DFT results

Formula, Space group, System, Theory, Remark, Result
ZnMg3Te4, #215, "V(Zn) center, at the chemical potential limit most favorable to the defect", r2SCAN+rVV10 with HSE06 band edges, -, midgap formation energy 1.29 eV
ZrHfO4, #7, "nearest-neighbor Si(Hf)–Si(Hf) pair, ordered alloy", HSE, the host may rearrange around Si_Hf–Si_Hf(+2); shallow levels aren't counted, max. stable charge state 2 e
GaCuMg4, #97, "(101) surface, terminated by a half layer of Mg, with Mg and Cu beneath", r²SCAN, -, WF 3.66 eV
rocksalt SnSe, -, "(111) surface, terminated by a half layer of Sn, with Se beneath", r2SCAN+rVV10, -, tensile surface stress τ averaged over in-plane directions 0.3 N/m
BaInGaF6, P3m1, interstitial F, HSE, -, (-/+) CTL above the VBM 2.09 eV; (-/+) CTL below the CBM 2.72 eV
Ga2NiDy, #63, "(001) surface, Ga-terminated, with DyNi beneath", r²SCAN, -, surface energy 1.64 J/m2
SrCaSn, Pnma, "(001) surface, ending in Sr over Sn, from the bulk band edges", r²SCAN, -, EA 2.03 eV
ZnMg4Se5, #160, Se(i) center, r2SCAN+rVV10 with HSE06 band edges, further charges may be stable, no-phonon line energy for electron trapping by the defect in charge state +2 2.68 eV; relaxation energy for electron capture in charge state +2 1.22 eV; average phonon energy for electron capture in charge state +2 19 meV; classical electron capture barrier for charge state +2 0.44 eV; peak emission energy E_em for electron capture at charge +2 (if radiative) 1.46 eV; emission FWHM at room temperature for electron capture in charge state +2 0.61 eV
Na2Ti2Sb2O, I4/mmm, "(001) surface, ending in Na over Sb", r²SCAN, -, tensile surface stress τ averaged over in-plane directions 0.2 N/m
chalcopyrite CuBS2, -, small electron polaron, r²SCAN, no self-trapped carrier was found, energy gain of the trapped state over the delocalized state 0.00 eV
GdSi, #62, "(210) surface, Si-terminated, with Gd beneath", r²SCAN, -, WF 3.59 eV
ZnNiP4O12, C2/c, -, r2SCAN+U, -, nearest-neighbour P–O distance 1.47 Å; nearest-neighbour Zn–O distance 2.00 Å; nearest-neighbour Ni–O distance 2.01 Å